PBEsol predicts that Pb3Hg3SeTe2S3 (space group Cm, no. 8) has a formation energy referenced to the Cm phases of Pb3Hg3SeTe5 and Pb3Hg3SeS5 of 32.12 meV per atom.